Calculated properties

DFT (r2SCAN) run on Ag migration along the coincidence-lattice interface of Cu(111) with Si-terminated 3C-SiC(111), matched at 13:9 surface cells, rotated by 13.9°, SiC strained by -1.4% and -1.4% (remark: this method missed its lab check; an idealized interface) finished: vacancy-mediated migration barrier of substitutional Ag on Cu sites along [-101], as an Ag–vacancy pair = 0.74 eV, vacancy-mediated migration barrier of substitutional Ag on Cu sites along [1-21], as an Ag–vacancy pair = 0.74 eV